Computed values

compound, case, functional, remark, result
T-phase (P42/nmc) Hf0.5Zr0.5O2 (100) film with 8 layers of metal ions and vacuum on both sides, "indexed with a = 3.6 Å, b = 3.6 Å, c = 5.2 Å, alternating Hf/Zr layers, coverage of 1 HF per 37 Å² surface cell on each side", HSE06 on r²SCAN+rVV10 geometries, not checked against measurements; it may have no barrier to the lower form; sensitive to the arrangement of H; only metastable, magnitude of the difference between its faces' vacuum levels 0.00 eV
10-cation-layer rutile (P42/mnm) TiO2(001) slab in vacuum, "2×2 slab, coverage of 4 HF per 84 Å² on each face", r²SCAN+rVV10, not checked against measurements; sensitive to the arrangement of H, "magnitude of the difference between its faces' vacuum levels 0.01 eV; change in ionisation energy from the bare film (from the bulk band edge, mean of both faces) 1.56 eV"
unsupported 5-cation-layer (010) slab cleaved from ferroelectric o-ZrO2 (Pca21), "polar axis along c, clean surfaces", r²SCAN on r²SCAN+rVV10 geometries, not checked against measurements; it may have no barrier to the lower form; only metastable, magnitude of the difference between its faces' vacuum levels 0.13 eV
T-phase (P42/nmc) HfO2 (001) film with 6 layers of metal ions and vacuum on both sides, "top and bottom surfaces each with 1 HCl added per 25 Å², Miller indices of the 3.6 × 3.6 × 5.2 Å cell", PBEsol on r²SCAN+rVV10 geometries, "not checked against measurements; the film left that phase as it relaxed, and what it became depends on the search; sensitive to the arrangement of H", magnitude of the difference between its faces' vacuum levels 0.00 eV